Calculations on the band of the bend of OH bonded to Si (the higher in wavenumber of 2 such; one mode per cell) at the reacting site after the step Ge-O-H* + Hf(NMe2)4 → Ge-O-Hf(NMe2)3* + HNMe2 (earlier: GeCl4 binds at O-H and loses Cl as HCl, then H2O replaces the grafted group's Cl with OH, releasing HCl (three times)) on SiO2(101) (α-cristobalite, 4.9 single silanols/nm²) (supercell cross-section 1.6 nm²) with r²SCAN+rVV10 (remark: not checked against measurements; the product may have lower forms) yield a surface-normal component of the infrared intensity per cell of 140 km/mol.
Calculations on a C atom (in C2H6N; bonded to 3 H and N; one of 4 alike) of the adsorbed product of the step Ti(NMe2)3* → Ti(NMe2)2* + NMe2* (earlier: Ti(NMe2)4 dissociates at its bond to NMe2) on bare W(110) surface (coverage = 0.88/nm2) with r²SCAN on r²SCAN+rVV10 geometries (remark: the product may have lower forms) yield a net Bader charge of the carbon atom in the ground state of 0.35 e, a Bader atomic charge q(C) in the core-hole final state, hole charge counted of -0.75 e, a screening electrons gained by the adsorbate with the core hole (Bader count, which overstates charge transfer) of 0.56 and a range of initial-state C 1s core-level shifts among like atoms (max − min) of 0.12 eV.